Calculated properties

vitreous TiO₂, reaction Ti-O + H2O → Ti-OH + H-O of one molecule with one Ti-O bond, for one representative 1.77 Å Ti–O bond, attacked Ti coordinated by 6 O, leaving O by 2 Ti, Ti–O–Ti angle 155° by r2SCAN+rVV10 (remark: this method missed its lab check on reaction energies; a learned potential made the glass; other bonds change too; the search is unsure in glasses with a metal; the attacked bond doesn't fully break) → Gibbs free energy of reaction at 25 °C with each gas at 1 bar 1.00 eV, Gibbs free energy of reaction at 400 °C with each gas at 1 bar 1.66 eV, Gibbs free energy of reaction at 900 °C with each gas at 1 bar 2.49 eV
gas-phase dissociative ionization e⁻ + GaMeEt → GaEt + CH3⁺ + 2 e⁻ by ωB97M-V//ωB97X-D3(BJ) (remark: not checked against measurements) → minimum energy thermochemically required for the reaction at 0 K 11.17 eV
single Mo adatom on chlorinated monoclinic HfO2(-111), with 2.3 terminal Cl and 6.9 bridging Cl per nm², including reactive configurations with the surface by r2SCAN+rVV10 (remark: this method missed its lab check; it reacts with the surface, and a lower structure may well be missing) → binding energy relative to the free atom (positive = bound) 1.57 eV
D022 Al3Ti(112) under a thin melt-quenched Al2O3 layer, layer atom density 50 per nm², sample mean (N = 2), simulation cell area 110 Å² by LAK + Boltzmann transport (remark: the same calculation in r2SCAN missed its lab check on pure metals; a learned potential made the layer) → diffuse scattering fraction 1 - p (0 for specular scattering) 0.872, thickness-normalized surface resistivity contribution, Δρ·t per surface, thick film, current-direction average 22.02 μΩ cm nm, Δρ·d per surface, thick-film limit, I ∥ [11-1] 26.23 μΩ cm nm, Δρ·d per surface, thick-film limit, I ∥ [1-10] 17.81 μΩ cm nm
C₂H₇O₇P₂⁻ in water, singlet, closed by a hydrogen bond from an acidic OH to another of its oxygens, protonated at alcohol O and phosphoryl O ×3; ligand, in any protonation state: 1-hydroxyethane-1,1-diphosphonate by B3LYP-D4/C-PCM with no outer waters → harmonic frequency of the highest-energy normal mode 3748 cm⁻¹
isolated neutral Cr–Ge atom pair, lowest-energy state found, zero impact parameter, as a function of c.m. collision energy by scalar-relativistic CCSD(T) (remark: not checked against measurements) → r_min(E = 1 eV) 1.832 Å, r_min(E = 3 eV) 1.701 Å, r_min(E = 10 eV) 1.492 Å, r_min(E = 30 eV) 1.264 Å, r_min(E = 100 eV) 1.002 Å, r_min(E = 300 eV) 0.763 Å
Ge-O bond breaking by H₃PO₄(aq) in GeO₂ modeled as a Ge(OH)F₂-OGe(OH)₃ cluster, associative attack at 1 molar etchant, with 3 more water molecules included explicitly by LC-ωPBE-D3(BJ)/SMD//B3LYP-D4 (remark: this method missed its lab check) → maximum Gibbs energy rise from the reactants or any on- or off-path minimum to a later transition state at 25 °C 35.0 kJ mol⁻¹, lg(k/s⁻¹) per bond from Eyring theory at 25 °C and c(etchant) = 1 mol/L 6.7
amorphous mixed oxide of indium, gallium and zinc in the atomic proportions 1:4:1, O atom (bonded to 3 Ga; 2.95 Å from the defect) at interstitial H (charge -1; as H on metal; nearest metals Ga at 1.6 Å, Ga at 2.5 Å, In at 2.7 Å, Ga at 2.9 Å and Ga at 3.4 Å) by LAK on r2SCAN geometries (remark: such values missed their lab check; a learned potential made the glass; usually not the lowest form at this charge) → NQCC C_Q for ¹⁷O 5.31 MHz